The (11-21) face of hexagonal Ru3ThB2 (P6/mmm, hexagonal) was studied in r2SCAN (remark: on (11−21), O next to Th, H to Ru), where its dissociative chemisorption energy of H2O with fragments on neighbouring sites at the r²SCAN level equals -2.14 eV.
Within PBEsol, a dilute Se solute in ScHf5N6 (C2/m) is found to have an E_sol(Se_N) of 1.42 eV, a solution energy of Se on the N site at saturation of 3.89 eV and a volume change per Se atom substituting for N of 14.9 Å^3.
The (112) face of tetragonal In4CdCu (P4/mcc, tetragonal) was studied in r2SCAN, where its electron work function equals 4.03 eV.
Within r2SCAN, tetragonal RuTi15Pb16O48 (I4mm, tetragonal) is found to have a calculated band gap E_g of 0.82 eV.
Ga27As25N2 (P1) was studied in HSE06, where its net magnetization equals 0.00 μB per atom.
Within the study of a defect (r²SCAN, along one configuration coordinate), substitutional Fe on the Si site (FeSi) in α-quartz silica is found to have a FWHM of the defect emission band at room temperature of 0.86 eV and a HR factor of the defect of 12.0.
Hg2ZnTe3 (Cc) was studied in HSE06 with spin-orbit coupling where it matters, averaged at 300 K, over all directions, where its ⟨m_h*⟩ (HSE06) equals 0.44 mₑ.
Within r2SCAN, orthorhombic RuNbB (Cmcm, orthorhombic) (remark: the magnetic order is undecided) is found to have a net magnetization of 0.34 μB per atom.
cubic Rh31Hf (Pm-3m, cubic) was studied in r2SCAN, where its net magnetization equals 0.00 μB per atom.
triclinic CrMg7Li8Rb8O16 (P1, triclinic) was studied in r2SCAN, where its shear elastic modulus equals 21 GPa and its Young's modulus of elasticity equals 55 GPa.
Within the study of doping limits (r²SCAN+rVV10, against HSE06's band edges), rhombohedral AlGaSb2 (R3m, rhombohedral) is found to have an E_C − E_F at the n-type doping limit of -0.25 eV and an E_F − E_V at the p-type doping limit of -0.70 eV.
A neutral In vacancy in NaInCl4 (Pbcn) (In-rich) was studied in r²SCAN+rVV10, where its defect formation enthalpy ΔH_f equals 6.95 eV.
The (111) face of tetragonal Al2GaTi (P4/mmm, tetragonal) (slab: large) was studied in r2SCAN, where its r²SCAN ΔE_ads(H) equals -0.27 eV, its OH adsorption energy (r2SCAN) equals -1.131 eV and its r2SCAN adsorption energy of H relative to that of OH equals 0.86 eV.
Within HSE06, triclinic BeCa7Ge16O40 (P1, triclinic) is found to have a net magnetization of 0.00 μB per atom.
Within r²SCAN+rVV10, cubic Co7Fe (Im-3m, cubic) is found to have an average volume per atom of 10.9 Å³ per atom.
orthorhombic SnLi2 (Cmcm, orthorhombic) was studied in r2SCAN, where its elongation of the Wulff polyhedron equals 1.22.